DFT results

Hf4AuS8 (No. 119), neutral gold self-interstitial (Au_{i}), 26-site supercell, all Δμ = 0 relative to the elemental phases | HSE06 (remark: doubtful: it includes the strain energy of another functional's geometry) | formation energy E_f 1.38 eV
Mg3Ga2GeO8 (No. 8), neutral magnesium-on-gallium antisite (Mg_{Ga}) (site 2 of 2), 28-site supercell, all Δμ = 0 relative to the elemental phases | r²SCAN+rVV10 | formation energy E_f 0.38 eV